Simulation summary

We ran DD-PBE0 on HSE06 geometries on Ge on Si's site next to interstitial Cr in diamond cubic Si in Fd-3m (charge +1, spin 5/2, about C2v symmetry, nucleus: Si with 4 Si at 2.33 to 2.35 Å, 4.82 Å from the atom with the most spin, mean of 2 alike) and found that its Voronoi spin population of the atom is 0.016 electrons. When a Cr dopant on a Si site (CrSi) in 4H-SiC (4H polytype, charge -1, spin 3/2, on the quasi-cubic site of Si, about Cs symmetry, nucleus: Si with 4 C at 1.86 to 1.90 Å, 3.05 Å from the atom with the most spin, mean of 2 alike) is calculated with r2SCAN on HSE06 geometries, the Voronoi spin population of the atom is 0.007 electrons. We ran HSE on an oxygen–hafnium divacancy (VO–VHf) in monoclinic HfO2 in P21/c (charge -1, spin 1/2, on the O site with 3 Hf at a mean 2.08 Å, about C1 symmetry, nucleus: Hf with 7 O at 2.04 to 2.26 Å, 4.6 Å from the atom with the most spin) (remark: this charge is never the stable one) and found that its Voronoi spin population of the atom is 0.002 electrons and its d-projected spin magnetization within the atom's PAW sphere is 0.001 electrons. We ran r2SCAN on HSE06 geometries on a Sb dopant on a N site (SbN) in β-Si3N4 (charge -1, spin 1/2, on the N site with 3 Si at a mean 1.74 Å, about Cs symmetry, nucleus: Si with 4 N at 1.73 to 1.74 Å, 4.59 Å from the atom with the most spin) (remark: this charge is never the stable one) and found that its Voronoi spin population of the atom is 0.019 electrons.